Simulation summary

We ran PBEsol on hexagonal HfPd$_{2}$Zn (No. 194) and found that its resistivity at 300 K is 18.1 μΩ cm. We ran PBEsol on TiAg5 (P-62m) (on the lattice of ScAg5) and found that its resistivity at 300 K is 28.3 μΩ cm. When cubic Rh$_{2}$ZnAl (No. 225) is calculated with PBEsol, the resistivity at 300 K is 3.3 μΩ cm. When cubic HfPt$_{7}$ (No. 225) is calculated with r2SCAN, the resistivity at 300 K is 16.2 μΩ cm. We ran PBEsol on YHfCu4Al2 (P-6m2) and found that its resistivity at 300 K is 21.2 μΩ cm. We ran PBEsol on HfTaWMo (Pmmm) (on the lattice of TiTaWMo) and found that its resistivity at 300 K is 9.4 μΩ cm. We ran PBEsol on orthorhombic HfZr$_{3}$CN$_{2}$ (No. 44) and found that its resistivity at 300 K is 39.5 μΩ cm. We ran r2SCAN on orthorhombic ordered Ta$_{0.5}$Nb$_{0.5}$W$_{3}$ (No. 65) and found that its resistivity at 300 K is 4.6 μΩ cm. We ran PBEsol on orthorhombic NbTiSi (No. 69) and found that its resistivity at 300 K is 30.8 μΩ cm. We ran r2SCAN on PtAl6 (C2/m) and found that its resistivity at 300 K is 10.2 μΩ cm. We ran PBEsol on hexagonal Mo$_{6}$Ge$_{2}$P (No. 189) (on the lattice of V6Ge2P) and found that its resistivity at 300 K is 63.5 μΩ cm. We ran r2SCAN on rhombohedral ZrTiBSe (No. 160) and found that its resistivity at 300 K is 40.8 μΩ cm. We ran PBEsol on tetragonal NbRhPtCu (No. 119) and found that its resistivity at 300 K is 9.4 μΩ cm. When tetragonal Ca$_{2}$Au (No. 139) (on the lattice of Ca2Rh) is calculated with r2SCAN, the resistivity at 300 K is 10.2 μΩ cm. We ran PBEsol on tetragonal AgZr$_{6}$Al (No. 123) and found that its resistivity at 300 K is 63.9 μΩ cm. We ran r2SCAN on tetragonal Ta$_{2}$Ru (No. 123) and found that its resistivity at 300 K is 50.3 μΩ cm. We ran PBEsol on MgLa (P4/nmm) and found that its resistivity at 300 K is 51.4 μΩ cm. When Mo (Im-3m) is calculated with PBEsol, the resistivity at 300 K is 5.3 μΩ cm. In the lab, Mo (Im-3m) shows a resistivity of 5.03 μΩ cm (near 273 K (temperature printed as 237 K)). When tetragonal ScAuAg$_{2}$ (No. 99) is calculated with r2SCAN, the resistivity at 300 K is 13.9 μΩ cm. When ZrTa2NbB4 (Pmm2) is calculated with r2SCAN, the resistivity at 300 K is 16.3 μΩ cm. When TiWCu (P4/nmm) (+1.2% biaxial strain in the (110) plane) is calculated with r2SCAN, the resistivity at 300 K is 14.8 μΩ cm. When tetragonal SrMgZrPt$_{2}$ (No. 119) is calculated with PBEsol, the resistivity at 300 K is 47.1 μΩ cm. When Au (+1.5% biaxial strain in the (111) plane) is calculated with r2SCAN (remark: doubtful: the k-mesh, or the interpolation on it, may be too coarse), the resistivity at 300 K is 3.0 μΩ cm. Experiment gives unstrained Au (Fm-3m) a resistivity of 2.2 μΩ cm (bulk value). We ran r2SCAN on hexagonal Ti$_{4}$AlGeN$_{2}$ (No. 187) and found that its resistivity at 300 K is 22.3 μΩ cm. We ran PBEsol on hexagonal Ti$_{4}$SnPN$_{2}$ (No. 187) and found that its resistivity at 300 K is 26.0 μΩ cm. We ran r2SCAN on orthorhombic Y$_{2}$Ir$_{2}$In (No. 71) and found that its resistivity at 300 K is 53.6 μΩ cm. We ran PBEsol on Ta2MoW3 (Cmmm) and found that its resistivity at 300 K is 5.3 μΩ cm. When tetragonal CaAuCuGe$_{2}$ (No. 119) is calculated with r2SCAN, the resistivity at 300 K is 17.0 μΩ cm. We ran r2SCAN on tetragonal Rh$_{2}$CuSi (No. 123) and found that its resistivity at 300 K is 7.7 μΩ cm. When hexagonal Y$_{2}$LaSi$_{6}$ (No. 191) is calculated with PBEsol, the resistivity at 300 K is 29.4 μΩ cm. We ran r2SCAN on orthorhombic CuGeTe (No. 31) (on the lattice of PdGeTe) and found that its resistivity at 300 K is 31.5 μΩ cm. We ran PBEsol on CaAu2 (Imma) and found that its resistivity at 300 K is 11.1 μΩ cm.